Q: What does ωB97M-V//ωB97X-D3(BJ) give for the gas-phase dissociative electron attachment e⁻ + TiCp(NH2)2 → Ti(NH2)2⁻ + Cp (remark: not checked against measurements)?
A: The thermodynamic threshold energy at 0 K is 3.79 eV.

Q: What does ωB97M-V//ωB97X-D3(BJ) give for gaseous Si(nPr)(OMe)3 (name: trimethoxy(propyl)silane)?
A: The cation relaxation energy (E_relaxed − E_neutral geometry) is -0.96 eV.

Task: estimate the ωB97M-V//ωB97X-D3(BJ) result for gaseous GeMe3Cl (name: chlorotrimethylgermane) (remark: not checked against measurements).
Answer: vertical IP 10.29 eV and adiabatic ionization energy 9.53 eV

Task: estimate the HSE06 (partly with r2SCAN force constants) + T-matrix and Boltzmann transport result for In_C in 4H-SiC (P6_3mc) (4H polytype, hexagonal (h) C site, charge -1, no free-carrier scattering, 1e20 defects/cm³) (remark: the same calculation in r2SCAN missed its lab check on dopants that give free carriers; from a small supercell, whose images affect the defect strongly).
Answer: mean phonon-defect scattering rate at 2 THz (mass perturbation only) 1.2 ns⁻¹, mean phonon-defect scattering rate at 3 THz (mass perturbation only) 9.6 ns⁻¹, mean phonon-defect scattering rate at 4 THz (mass perturbation only) 66 ns⁻¹, mean phonon-defect scattering rate at 6 THz (mass perturbation only) 320 ns⁻¹, mean phonon-defect scattering rate at 8 THz (mass perturbation only) 81 ns⁻¹ and mean phonon-defect scattering rate at 12 THz (mass perturbation only) 74 ns⁻¹

Q: What does r2SCAN+rVV10//rev-vdW-DF2 give for Si2H6(ads) → SiH3SiH2(ads) + H(ads) on NiSi(111) with mixed Ni/Si termination (remark: the same calculation in rev-vdW-DF2 missed its lab check; no saddle was found on the path; the top lies below the separated reactants or products)?
A: The activation energy along the proposed path, from the adsorbed reactant is -0.08 eV and the top of the proposed energy profile, with the gas-phase reactant as the zero of energy is -0.67 eV.

Q: What does r2SCAN ΔSCF on HSE06 geometries give for an O atom (bonded to 3 Al at 1.74 to 1.81 Å; 4.7 Å into the amorphous Al2O3 from the interface) in a stack of amorphous Al2O3 film on amorphous Si3N4 (remark: atoms' shifts narrowly missed their lab check; one small model of the interface)?
A: The O 1s core-level shift with respect to the mean binding energy in the a-Al2O3 interior is 0.30 eV.

Q: What does r2SCAN-D4//ωB97X-D3(BJ) give for gaseous SiFBr2 (name: dibromofluorosilyl radical) (remark: not checked against measurements)?
A: The vertical IP is 9.17 eV, the VEA is 1.79 eV, the AEA is 2.75 eV and the vertical electron detachment energy of the anion is 3.49 eV.

Q: What does r²SCAN give for an O atom (bonded to 2 In and 1 Ga; 2.89 Å from the defect) at an O vacancy holding one H (charge +1; as H on metal; the missing O was bonded to 1 In, 1 Ga and 1 Zn; nearest metals Ga at 1.7 Å, Zn at 1.9 Å, In at 2.9 Å, Zn at 3.5 Å and Ga at 3.5 Å) in amorphous InGaZnO_x (In/Ga/Zn molar ratio 1/2/1) (remark: such values missed their lab check; a learned potential made the glass; includes a lasting rearrangement of the glass)?
A: The nuclear quadrupole coupling constant C_Q of ¹⁷O is 4.66 MHz and the asymmetry parameter of the nuclear quadrupole interaction is 0.17.

Q: What does ωB97M-V without VV10//ωB97X-D3(BJ) give for gaseous Mo(acac) (name: (acetylacetonato)molybdenum) (remark: a ground state's spin is unsure)?
A: The molecular dipole moment is 3.16 D.

Task: estimate the ωB97X-D3(BJ) result for the gas-phase silylation Pt(MeCp)(CH3)3 + SiH4 → Pt(MeCp)(SiH3)(CH3)2 + CH4.
Answer: R_Pt–C (reacting bond in reactant 1) 2.05 Å, Mayer bond order in reactant 1 of the Pt–C bond involved in the reaction 0.95, q(Pt) (Hirshfeld, reactant 1) 0.49 e, length of the hydrogen–silicon bond that reacts in the second reactant 1.48 Å and MBO of the reacting H–Si bond in reactant 2 0.96

Q: What does r2SCAN on r2SCAN+rVV10 geometries give for reacted Si2H6 (split into SiH3 (on Co) and SiH3 (on Co and Si)) on Si-terminated bare CoSi2(111) surface (outermost trilayer Si-Co-Si) (coverage 0.91 per nm²) (remark: other products may be lower)?
A: The work function after adsorption is 5.09 eV.

Q: What does LDA give for polar orthorhombic (Pca21) ZrO2 with Si on 6.25% of the cation sites and uncompensated vacancies on 1.56% of the O sites (stress-free, one quasi-random Zr30Si2O63 cell, single domain, axis 1 the long one and 3 along the polarization as counted from fluorite) (remark: not checked against measurements)?
A: The piezoelectric stress coefficient e33 is -1.64 C/m2, the piezoelectric stress coefficient e31 is -0.91 C/m2, the piezoelectric stress coefficient e32 is -1.24 C/m2, the piezoelectric stress coefficient e15 is -0.09 C/m2 and the piezoelectric stress coefficient e24 is 0.95 C/m2.